Computed values

compound  space group  system  method  remark  result  measured
TiV3  P4/nmm  (101) surface, 8.7 Å film  HSE06  -  theoretical energy gap 0.00 eV  -
D0c Pt3Al  -  Li_Al defect, 1/8 substitution  HSE06  doubtful: the cell's symmetry or starting geometry may have kept it from a lower structure  mean density of states in a window of roughly ±0.4 eV centred on E_F 0.496 states/eV per atom  -
Pt2PdCu3  P4/mmm  -  PBEsol  -  frequency of the lowest Γ-point optical mode (negative values denote imaginary frequencies) 65.96 1/cm  -
PtAu2  P-3m1  neutral Va_Pt defect, 27-atom supercell, Pt-rich conditions  MACE-MPA-0 (machine-learned potential)  -  formation energy 0.98 eV  -
CmSe2  P4/nmm  As_Se defect (8-fold site), 1/16 substitution  HISS  doubtful  net spin magnetization integrated over the cell 55.02 μB  -
Fe4CoAl  -  (110) surface slab, t ≈ 8 Å, outermost Al atoms replaced with Sn  r²SCAN  -  net magnetization 2.07 Bohr magnetons per atom  -
Pt3Ni3Ge4  Amm2  neutral Ge vacancy (next to 4 Ni and 4 Pt), 30-atom cell  HSE06  -  mean density of states in a window of roughly ±0.4 eV centred on E_F 0.309 states/eV per atom  -
Ga3AsSb2  Pmm2  neutral Va_Ga defect (site 3 of 4), supercell size: 24 atoms  HSE06  -  theoretical ε(lowest unoccupied) − ε(highest occupied) 0.000 eV  -
BaSr2Cu  R3m  Sc_Sr defect (site 1 of 2), 1/14 substitution  WC  -  mean density of states in a window of roughly ±0.4 eV centred on E_F 0.919 states/eV per atom  -
Ba2Ag  I4/mmm  -  r²SCAN+rVV10  -  mean density of states in a window of roughly ±0.2 eV centred on E_F 0.938 states/eV per atom; Fermi velocity averaged over the Fermi surface 3.945 10⁵ m/s  -
Sn3Ge3Si10  Cm  As substituting for Ge (site 1 of 3), 1 in 6  PBEsol  -  ΔE_sub 0.22 eV  -
Hf3ZnGa3  C2/m  -  PET-OMat-S (machine-learned potential)  -  E_form -0.44 eV atom⁻¹  -
CaPtAl2  -  (11-20) surface slab, thickness t ≈ 9 Å (ordered-cell indices), In substitution at the outermost Al sites  HISS  -  theoretical energy gap 0.00 eV  -
KCuH2  C2/m  (110) surface, 12.5 Å film  HSE06  -  EA 1.18 eV  -
Zr2RhPt3Si4  P-4m2  neutral Va_Rh defect, relative to the pure elements, supercell of 40 atoms  PET-OMat-S (machine-learned potential)  -  formation energy 2.00 eV  -
Hf6GaBi2  P-62m  -  PET-OMAD-S (machine-learned potential)  -  bulk elastic modulus 109 GPa  -
Ti3Ta2Al2C3  R-3m  -  HISS  -  mean density of states in a window of roughly ±0.4 eV centred on E_F 0.237 states/eV per atom  -
Cu3In  C2/m  Ga_In defect, 1/8 substitution  r²SCAN  -  mean density of states in a window of roughly ±0.4 eV centred on E_F 0.272 states/eV per atom  -
alpha-TiO  C2/m  -  PBEsol  -  E_form -2.67 eV atom⁻¹  formation enthalpy = -542.7 kJ/mol (monoclinic, 298 K)
Mg2PtAg3O6  -  (010) surface slab, thickness ≈ 14 Å, indexed as {11-20} in the underlying hexagonal cell, Ba substituted for the outermost Mg  r²SCAN  -  mean density of states in a window of roughly ±0.2 eV centred on E_F 0.555 states/eV per atom  -
La3TiAl2O9  Cmmm  -  r²SCAN+D3(BJ)-ATM  -  mean density of states in a window of roughly ±0.4 eV centred on E_F 0.188 states/eV per atom; spin polarization near the Fermi level 58.14 %; largest local spin magnetic moment μ_spin 0.585 μB  -
Ni9Ga3BC2  P-3m1  -  r²SCAN+rVV10  doubtful: it includes the strain energy of another functional's geometry  E_form -0.12 eV atom⁻¹  -
TiVO4  P-1  -  PBEsol+DMFT  -  maximum dynamically screened moment of a d shell in the paramagnetic state 0.973 μB; largest unscreened (instantaneous) d-shell local moment 1.581 μB  -
Y3As2Bi  P-3m1  -  r²SCAN  -  mean atomic volume 26.8 A^3/atom  -
Nb3TeCl7  -  neutral Va_Cl defect (site 3 of 3) in a sheet, supercell size: 33 atoms  HSE06  doubtful  E_vac − E_VBM 5.61 eV  -
LiRuO3  P21/m  (001) surface, 21.3 Å film  r²SCAN  -  average nearest-neighbor distance 1.871 Å; slab thickness between the outermost nuclei 20.73 Å; smallest interatomic separation 1.783 Å  -
TaRhP  Pnma  Sb_P defect, 1/8 substitution  MACE-MPA-0 (machine-learned potential)  -  ΔE_sub 2.24 eV  -
Cu2Ga4S6IBr  P1  -  r²SCAN  -  ΔH_mix relative to CuGa2S3Br (Cm) and CuGa2S3I (Cm) -0.572 meV/atom  -
Ca5Pd4Ag (110) surface  P4/mmm  slab thickness = 9.9 Å  PBEsol  -  WF 3.00 eV  -
Zr4FeAg  -  (110) surface slab, t ≈ 9 Å, outermost Zr atoms replaced with Ti  r²SCAN  -  mean density of states in a window of roughly ±0.2 eV centred on E_F 1.022 states/eV per atom  -
Ga5N2P2As (100) surface  Imm2  slab thickness = 5.5 Å  HSE06  -  theoretical lowest direct bandgap 0.901 eV  -
Y2OBr2  -  neutral Y vacancy (13-fold site) in a sheet, 20-atom cell  r²SCAN  doubtful: a label or description may not fit the structure that was computed  average nearest-neighbor outward relaxation at the defect site 0.005 Å  -